Simulation summary

According to HSE06 ΔSCF on r²SCAN+rVV10 geometries, a Si atom (in F2Si; bonded to 2 F, and to O and Si of the surface) of reacted SiF2 (turned into F2HOSi (with OH from the slab, on Si)) on α-cristobalite SiO2(101) with 4.9 single silanols per nm² (coverage 0.61 per nm²) (remark: its lab check passed, but had no case like this; other products may be lower) has a core-level Si 2p3/2 binding energy (from the vacuum level of the adsorbate-free surface, calibrated to one measured line) of 108.71 eV and a core-level Si 2p3/2 binding-energy shift (relative to the substrate's own line) of 0.02 eV. At the PBE0-D3(BJ) level, the gas-phase reaction Al(CH3CH(CH2)CH3)2Cl → Al(CH3CH(CH2)CH3)(CH3)Cl + CH3CHCH2 (remark: not checked against measurements) shows a reaction enthalpy at 298 K of 89.9 kJ/mol and a reaction entropy at 298 K and 1 bar of 200 J/(mol K). At the r²SCAN + SOC level, LuNi2Si2 in I4/mmm (remark: not checked against measurements) shows a squared Drude plasma energy (along a) of 21.4 eV² and a squared Drude plasma energy (along c) of 37.7 eV². According to r²SCAN+rVV10, a surface Si atom (bonded to Cl and 3 Si; 3.2 Å below the adsorbate-free surface's top heavy atom) beside intact adsorbed RuO4 on Si(100)-(2×1), with one Cl on each dimer atom (coverage 0.85 per nm²) (remark: at best metastable, as a reacted form is lower; a bond of the surface opens) has a bond length Si-Cl of 2.11 Å, a shortest bond length Si-Si of 2.33 Å and a longest bond length Si-Si of 2.37 Å. At the HSE06 on r²SCAN geometries level, a Zn atom (neighbours O at 1.91, 1.97, 2.02 and 2.15 Å; nearest metal Ga at 2.80 Å; 4.22 Å from the defect) at an O vacancy holding one H (charge 0; as H on metal; the missing O was bonded to 2 Ga and 1 Zn; nearest metals Ga at 1.9 Å, Zn at 2.5 Å, Ga at 2.9 Å, Ga at 3.0 Å and In at 3.6 Å) in InGaZnO$_{4}$ in the amorphous state (remark: not checked against measurements; a learned potential made the glass; the isotropic part lacks core polarization; this form is never the stable one in HSE06) shows an isotropic ⁶⁷Zn hyperfine coupling of 24.2 MHz, a principal ⁶⁷Zn hyperfine value (smallest in size) of 16.8 MHz, a principal ⁶⁷Zn hyperfine value (middle in size) of 22.8 MHz and a principal ⁶⁷Zn hyperfine value (largest in size) of 32.8 MHz. At the r2SCAN meta-GGA level, Si substitution for W at the (103)[010] symmetric tilt GB in C11b-type WSi$_{2}$ (substituting for W on the boundary plane, one antisite atom per 1.00 nm²) (remark: not checked against measurements) shows a segregation energy from a substitutional site in bulk WSi2 (negative if bound) of -0.63 eV. According to r²SCAN+rVV10//rev-vdW-DF2, the dissociation of adsorbed NHN into adsorbed NH and N on Ru(10$\bar{1}$1) (remark: not checked against measurements) has a reaction energy (each species adsorbed separately) of -1.84 eV. At the r²SCAN ΔSCF on r²SCAN+rVV10 geometries level, a C atom (in C5MoO5; bonded to O and Mo, and to Cu of the surface; one of 2 alike) of the adsorbed product of the step Mo(CO)6 → Mo(CO)5* + CO* on bare Cu(111) (coverage 1.14 per nm²) (remark: its lab check passed, but had no case like this; the product may have lower forms) shows a core-level C 1s binding energy (from the Fermi level, calibrated to one measured line) of 285.99 eV. At the r²SCAN+rVV10 level, the reaction Si-N + H2O → Si-OH + H-N of one molecule with one Si-N bond in a-SiCN:H with 39 at.% H (modeled as Si$_{36}$N$_{22}$C$_{28}$H$_{54}$) (at one 1.79 Å bond picked for a low product, with the attacked Si bonded to 4 N, and the leaving N to 3 Si at angles of 112° and 127° to the bond, with the molecule beside it, before it reacts) (remark: the glass is a bond-switching model) shows a distance from the attacked Si to the leaving N of 1.80 Å, a distance from the attacked Si to the molecule's O of 1.98 Å, a distance from the molecule's O to the transferred H of 1.05 Å and a distance from the leaving N to the transferred H of 2.56 Å. At the B2GP-PLYP-D3(BJ)//ωB97X-D3(BJ) level, the gas-phase dissociative electron attachment e⁻ + SiMe2F → SiMeF⁻ + CH3 (remark: not checked against measurements) shows a thermochemical threshold energy at 0 K of 2.00 eV. According to r2SCAN meta-GGA, InAs (F-43m) with Si on 6.25% of the As sites (1.1×10²¹ cm⁻³) (periodic array of neutral dopants, at the undoped r2SCAN+rVV10 lattice, no spin-orbit coupling) (remark: not checked against measurements) has a shift of the valence band edge on doping (aligned at the host's cores) of 0.157 eV, a spectral weight kept by the valence band edge of 95 %, a share of the valence band edge on Si of 6.4 %, a shift of the conduction band edge on doping (aligned at the host's cores) of 0.192 eV, a spectral weight kept by the conduction band edge of 98 % and a share of the conduction band edge on Si of 2.5 %. According to r²SCAN-D4//PBE0-D3(BJ), the gas-phase reaction Ga(tBu)3 + H2O → Ga(tBu)2(OH) + isobutane (remark: not checked against measurements; the barrier from the reactants' complex may be much higher) has an activation enthalpy at 298 K (one step, from separated reactants) of 20.0 kJ/mol. According to optB88-vdW//rev-vdW-DF2, the reaction Co(CH2CHCH2)(CO)3* → Co(CH2CHCH)(CO)3* + H* on Co/Si-terminated CoSi(100) precovered with 14.1 Si per nm² (1.56 nm² cell) (remark: the same calculation in rev-vdW-DF2 missed its lab check on clean surfaces' barriers; the surface itself rearranges; an adsorbed state may be short-lived) has a reverse activation barrier from the separately adsorbed products of 1.78 eV. At the DFT (PBEsol) level, tetragonal ZnIr5Mg2B2 in #127 (DFT-r2SCAN optimised crystal structure) shows a product ρλ of resistivity and mean free path (constant mean free path, along a) of 19.7 ×10⁻¹⁶ Ω m², a product ρλ of resistivity and mean free path (constant mean free path, along c) of 7.03 ×10⁻¹⁶ Ω m² and a product ρλ of resistivity and mean free path (constant mean free path, from the conductivity's mean over directions) of 12.3 ×10⁻¹⁶ Ω m². According to RPBE at r²SCAN's lattice, a defect pair of substitutional B on the Ge site and a H interstitial in zinc blende SiGe (an ordered alloy, charge 0, C3v symmetry, local vibrational mode: the 2nd highest of 6, 2-fold degenerate) has a harmonic wavenumber (64-site cell, one k-point) of 660 cm-1. At the DFT (PBEsol) level, Si substituting for Co at the coincidence interface of Si-terminated CoSi2(111) with N-terminated wurtzite AlN(000-1) (one antisite in an interface area of 1.10 nm², surface-cell ratio 9:13, relative rotation 13.9°, mismatch accommodated in AlN (0.7%, 0.7%)) (remark: the same calculation in r2SCAN missed its lab check; an idealized interface, with no sites tried inside the AlN; the conductor would break within itself first) shows a Rice-Wang change in the work of separation per antisite atom (negative if embrittling) (antisite atom on the CoSi2 fracture surface) of -0.78 eV.